DFT results

1. Zn$_{0.67}$Mg$_{0.33}$O (wurtzite), Y content 12.5% of cation sites, compensating cation vacancies 6.25% of cation sites, stress-free, one quasi-random Zn23Mg16Y6O48 cell: HSE06 (remark: not checked against measurements) lattice parameter a 3.356 Å, c lattice parameter 5.023 Å